Calculated properties

The Zn_Al defect in Al4Sb3As in P-43m (an ordered alloy) was studied in DD-RSH-CAM, where its distance between Zn and its nearest neighbor As in the 0 charge state equals 2.48 angstrom, its off-center displacement of Zn (charge state 0) equals 0.12 angstrom, its distance between Zn and its nearest neighbor As in the -1 charge state equals 2.52 angstrom and its off-center displacement of Zn (charge state -1) equals 0.02 angstrom.